Computed values

H$_3$Si–PH$_2$ bond insertion by SiF$_2$ was studied in OrbMol (a learned potential, on PBE0 structures), where its dissociation energy of the complex back to reactants equals 14.69 kJ/mol, its insertion activation energy ΔE‡ equals 114.17 kJ/mol and its ΔE of reaction equals -112.53 kJ/mol.
H$_3$Sn–NH$_2$ bond insertion by SnH(SiH$_3$) was studied in ωB97M-V (Psi4, def2-TZVPD), where its dissociation energy of the complex back to reactants equals 104.33 kJ/mol, its insertion activation energy ΔE‡ equals -38.45 kJ/mol and its ΔE of reaction equals -135.80 kJ/mol.
H$_3$Sn–PH$_2$ bond insertion by AlF was studied in ωB97M-V (PySCF, def2-TZVPD, basis: jun-cc-pV(Q+d)Z, spin orbit: True), where its dissociation energy of the complex back to reactants equals 12.19 kJ/mol, its insertion activation energy ΔE‡ equals 85.54 kJ/mol and its ΔE of reaction equals -86.73 kJ/mol.
Within CCSD(T) (PySCF, basis: jun-cc-pV(T+d)Z, threshold: 0.0001), H$_3$CH$_2$Si–PH$_2$ bond insertion by Ga(CH$_3$) is found to have a dissociation energy of the complex back to reactants of 12.16 kJ/mol and a ΔE of reaction of -89.93 kJ/mol.
Within OrbMol (a learned potential, on PBE0 structures), the insertion reaction of Al(CH$_3$) with the H$_3$Si-Cl bond is found to have a dissociation energy of the complex back to reactants of 12.03 kJ/mol and a ΔE of reaction of -181.59 kJ/mol.
Within OrbMol (a learned potential, on PBE0 structures), the insertion of GeH2 into H3Si-OH is found to have a dissociation energy of the complex back to reactants of 54.05 kJ/mol, an insertion activation energy ΔE‡ of 18.39 kJ/mol and a ΔE of reaction of -100.47 kJ/mol.
Within OrbMol (a learned potential, on PBE0 structures), the insertion of C(OH)2 into FH2Si-PH2 is found to have a dissociation energy of the complex back to reactants of 22.06 kJ/mol, an insertion activation energy ΔE‡ of 33.27 kJ/mol and a ΔE of reaction of -109.56 kJ/mol.
Within OrbMol (a learned potential, on PBE0 structures), H$_3$Ge–NHSiH$_3$ bond insertion by AlCl is found to have a dissociation energy of the complex back to reactants of 36.16 kJ/mol, an insertion activation energy ΔE‡ of 42.24 kJ/mol and a ΔE of reaction of -174.60 kJ/mol.
H$_3$Si–PH$_2$ bond insertion by SiH$_2$ was studied in ωB97M-V (PySCF, def2-TZVPD, basis: jun-cc-pV(Q+d)Z), where its dissociation energy of the complex back to reactants equals 96.13 kJ/mol, its insertion activation energy ΔE‡ equals -8.30 kJ/mol and its ΔE of reaction equals -218.58 kJ/mol.
Within CCSD(T) (PySCF, jul-cc-pV(D+d)Z), the insertion reaction of SiCl$_2$ with the ClH$_2$Si-Cl bond is found to have a dissociation energy of the complex back to reactants of 12.63 kJ/mol, an insertion activation energy ΔE‡ of 62.20 kJ/mol and a ΔE of reaction of -119.96 kJ/mol.
Within OrbMol (a learned potential, on PBE0 structures), H$_3$Si–AsH$_2$ bond insertion by GeH$_2$ is found to have a dissociation energy of the complex back to reactants of 65.98 kJ/mol, an insertion activation energy ΔE‡ of 13.20 kJ/mol and a ΔE of reaction of -178.36 kJ/mol.
H$_3$Si–OH bond insertion by GaH was studied in OrbMol (a learned potential, on PBE0 structures), where its dissociation energy of the complex back to reactants equals 7.70 kJ/mol, its insertion activation energy ΔE‡ equals 75.77 kJ/mol and its ΔE of reaction equals -46.20 kJ/mol.
Within OrbMol (a learned potential, on PBE0 structures), H$_3$Si–NH$_2$ bond insertion by GaF is found to have a dissociation energy of the complex back to reactants of 27.92 kJ/mol, an insertion activation energy ΔE‡ of 149.10 kJ/mol and a ΔE of reaction of 5.23 kJ/mol.
Within ωB97M-V (Psi4), H$_3$Si–NH$_2$ bond insertion by SiHCl is found to have a dissociation energy of the complex back to reactants of 87.29 kJ/mol, an insertion activation energy ΔE‡ of -19.72 kJ/mol and a ΔE of reaction of -192.23 kJ/mol.
Within CCSD(T) (Psi4, jul-cc-pV(D+d)Z), the insertion of GaH into H3Sn-NH2 is found to have a dissociation energy of the complex back to reactants of 45.19 kJ/mol, an insertion activation energy ΔE‡ of 7.60 kJ/mol and a ΔE of reaction of -156.62 kJ/mol.
Within OrbMol (a learned potential, on PBE0 structures), the insertion of AlCl into H3Si-NH2 is found to have a dissociation energy of the complex back to reactants of 36.41 kJ/mol, an insertion activation energy ΔE‡ of 71.50 kJ/mol and a ΔE of reaction of -109.10 kJ/mol.
Within CCSD(T) (PySCF, basis: jun-cc-pV(T+d)Z), the insertion reaction of SiF$_2$ with the H$_3$Si-Br bond is found to have a dissociation energy of the complex back to reactants of 10.76 kJ/mol, an insertion activation energy ΔE‡ of 65.47 kJ/mol and a ΔE of reaction of -132.42 kJ/mol.
Within OrbMol (a learned potential, on PBE0 structures), H$_3$Si–AsH$_2$ bond insertion by Ga(CH$_3$) is found to have a dissociation energy of the complex back to reactants of 9.12 kJ/mol and a ΔE of reaction of -100.61 kJ/mol.
H$_3$Si–NH$_2$ bond insertion by CF(OH) was studied in ωB97M-V (Psi4), where its dissociation energy of the complex back to reactants equals -60.57 kJ/mol, its insertion activation energy ΔE‡ equals 51.03 kJ/mol and its ΔE of reaction equals -120.41 kJ/mol.
H$_3$Ge–NHSiH$_3$ bond insertion by Al(OH) was studied in CCSD(T) at the basis limit, where its dissociation energy of the complex back to reactants equals 26.72 kJ/mol, its insertion activation energy ΔE‡ equals 39.37 kJ/mol and its ΔE of reaction equals -189.74 kJ/mol.
Within OrbMol (a learned potential, on PBE0 structures), the insertion of Al(CH3) into Cl3Si-Cl is found to have a dissociation energy of the complex back to reactants of 9.21 kJ/mol and a ΔE of reaction of -184.31 kJ/mol.
Within CCSD(T) at the basis limit, the insertion reaction of GeHCl with the ClH$_2$Si-Cl bond is found to have a dissociation energy of the complex back to reactants of 24.93 kJ/mol, an insertion activation energy ΔE‡ of 44.45 kJ/mol and a ΔE of reaction of -83.50 kJ/mol.
H$_3$Ge–OH bond insertion by AlH was studied in MP2 (Psi4), where its dissociation energy of the complex back to reactants equals 53.04 kJ/mol, its insertion activation energy ΔE‡ equals -23.62 kJ/mol and its ΔE of reaction equals -268.50 kJ/mol.
Cl$_2$HSi–NH$_2$ bond insertion by SiHCl was studied in OrbMol (a learned potential, on PBE0 structures), where its dissociation energy of the complex back to reactants equals 72.35 kJ/mol, its insertion activation energy ΔE‡ equals -24.12 kJ/mol and its ΔE of reaction equals -167.63 kJ/mol.